Simulation summary

Crystal; Symmetry; Method; Remark; Energy per atom referenced to the Fddd structure [meV atom⁻¹]
NbSn2; P6422; TM; doubtful: it includes the strain energy of another functional's geometry; -30.52